According to r²SCAN, a Ga atom (bonded to 4 O; 3.17 Å from the defect) at an O vacancy holding two H (charge +2; as one H on metal and a hydroxyl; the missing O was bonded to 2 In and 1 Zn; nearest metals In at 2.1 Å, Zn at 2.1 Å, In at 2.2 Å, Ga at 2.9 Å and Zn at 3.4 Å) in amorphous InGaZnO4 (cooled at 3 K/ps) (remark: such values missed their lab check; a learned potential made the glass) has a ⁷¹Ga NMR quadrupolar coupling parameter C_Q of -18.7 MHz and a η (EFG) of 0.79.